First-principles data

Compound	Case	Functional	Remark	Result
gaseous Ru(acac)(cod)	name: (acetylacetonato)(1,5-cyclooctadiene)ruthenium	r2SCAN-D4//ωB97X-D3(BJ)	not checked against measurements	vertical ionization energy 6.50 eV; adiabatic ionization energy 6.29 eV; vertical electron affinity 0.98 eV; adiabatic electron affinity 1.10 eV; anion vertical detachment energy 1.15 eV
gaseous ZrCl(OMe)2	name: chlorodimethoxozirconium	B2GP-PLYP-D3(BJ)//ωB97X-D3(BJ)	not checked against measurements	vertical ionization energy 6.63 eV; adiabatic ionization energy 6.42 eV; vertical electron affinity 0.51 eV; adiabatic electron affinity 0.57 eV; anion vertical detachment energy 0.59 eV
gaseous MgEt2	name: diethylmagnesium	PBE0-D3(BJ)//ωB97X-D3(BJ)	not checked against measurements	vertical ionization energy 7.71 eV; adiabatic ionization energy 7.27 eV; adiabatic electron affinity 0.23 eV; anion vertical detachment energy 0.64 eV
gaseous TaCl2	name: tantalum dichloride	ωB97M-V//ωB97X-D3(BJ)	not checked against measurements; a ground state's spin is unsure	vertical ionization energy 8.09 eV; adiabatic ionization energy 7.72 eV; vertical electron affinity 1.68 eV; adiabatic electron affinity 1.70 eV; anion vertical detachment energy 1.74 eV
gaseous B(iPr)Cl2	name: dichloro(isopropyl)borane	r2SCAN-D4//ωB97X-D3(BJ)	this method's mean absolute error is over its lab check's limit	vertical ionization energy 10.24 eV
gaseous SiI(NMe2)	name: (dimethylamido)iodosilicon	PBE0-D3(BJ)//ωB97X-D3(BJ)	not checked against measurements	vertical ionization energy 8.43 eV; adiabatic ionization energy 8.09 eV; vertical electron affinity 0.24 eV; adiabatic electron affinity 0.77 eV; anion vertical detachment energy 1.55 eV
gaseous Ge(OH)(dmap)	name: (1-dimethylamino-2-propoxo)(hydroxo)germanium	PBE0-D3(BJ)//ωB97X-D3(BJ)	not checked against measurements	vertical ionization energy 8.07 eV; adiabatic ionization energy 7.44 eV
gaseous Co(acac)3	name: tris(acetylacetonato)cobalt	B2GP-PLYP-D3(BJ)//ωB97X-D3(BJ)	not checked against measurements	vertical ionization energy 8.00 eV; vertical electron affinity 0.65 eV; adiabatic electron affinity 2.49 eV; anion vertical detachment energy 3.78 eV